First-principles data

glassy ZrSiO4, one Ne atom
functional: rev-vdW-DF2 on r2SCAN+rVV10 geometries
remark: not checked against measurements; a learned potential made the glass
binding energy at the deepest site in the host (free gas as zero, negative if bound, median across 5 cells): 0.05 eV

amorphous carbon-doped silicon oxide (SiCOH) with a methyl/Si molar ratio of unity (represented by Si22C22O33H66), one NO molecule
functional: rev-vdW-DF2 on r2SCAN+rVV10 geometries
remark: not checked against measurements; the glass is a bond-switching model; the search can miss sites where the gas takes an electron or reacts
binding energy at the deepest site in the host (free gas as zero, negative if bound, median across 5 cells): -0.23 eV